Computed values

| Compound | Space group | System | Functional | Remark | Surface energy per unit area [J m⁻²] | expt. |
|---|---|---|---|---|---|---|
| bcc Ta | - | (110) surface plane, 18.8 Å film | MACE-MPA-0 (machine-learned potential) | - | 2.2 | Ta (bcc, Im-3m): mean surface energy 2.8 J/m² |
| Hf4CN | Cmmm, no. 65 | (010) surface plane, 7.6 Å film | SevenNet-l3i5 (machine-learned potential) | - | 1.2 | - |
| ordered NiGe0.5Si0.5 | Pmn2_1, no. 31 | (100) surface plane, 6.8 Å film | optB88-vdW | doubtful: it includes the strain energy of another functional's geometry | 1.8 | - |
| Hg2ZnSSe2 | Cm | (010) surface, 8.5 Å film | Stillinger-Weber (force field) | - | 0.7 | - |
| ZrVNi4 | C2/m, no. 12 | (100) surface plane, 11.7 Å film | PET-OMat-S (machine-learned potential) | - | 2.1 | - |
| orthorhombic Cd2SnO4 | - | (010) surface plane, 10.0 Å film | DFT-PBEsol | - | 0.9 | - |
| In2NAs | R3m, no. 160 | (11-20) surface plane, 7.7 Å film | PW91 | - | 0.3 | - |
| CoNiSi4 | P4/mmm, no. 123 | (101) surface plane, 6.2 Å film | PET-OMAD-S (machine-learned potential) | - | 1.5 | - |
| Pt2AgCu4Al3 | Cm | (010) surface, 6.3 Å film | DFT-PBE | - | 1.2 | - |
| WPtNi | Imm2, no. 44 | (100) surface plane, 4.1 Å film | MACE-MPA-0 (machine-learned potential) | - | 2.7 | - |
| CuSn4 | Ccce, no. 68 | (010) surface plane, 12.1 Å film | PBE+D3(BJ) | doubtful: it includes the strain energy of another functional's geometry | 0.6 | - |
| ordered InP0.6Sb0.4 | Imm2, no. 44 | (100) surface plane, 8.6 Å film | DFT-PBEsol | - | 0.5 | - |
| MnP-type NiSi | Pnma | (100) surface, 10.2 Å film | DFT-PBEsol | - | 2.4 | - |
| K2AgTaS4 | Fddd | (010) surface, 16.9 Å film | PET-OMat-S (machine-learned potential) | - | 0.2 | - |
| rock-salt LuSe | Fm-3m | (110) surface, 15.9 Å film | PBE+D4 | doubtful: it includes the strain energy of another functional's geometry | 1.1 | - |
| Sc2O3 | R-3, no. 148 | (11-20) surface plane, 8.1 Å film | DFT-PBEsol | - | 1.4 | - |